Task: estimate the PBEsol result for Co8NbTi3 in R3m ((11-20) biaxial strain, ε = +3%).
Answer: a 4.739 angstrom, cell parameter along the c axis 23.50 angstrom, density 7.921 g/cm^3, longest Nb bond length in the first coordination shell 2.964 angstrom and ε⊥ (normal to the (11-20) plane) -2.049 %

Q: What does PBE+D3(BJ) give for Ta2WMoS8 in Cm (+2.4% biaxial strain in the (001) plane)?
A: The calculated electronic band gap is 0.00 eV.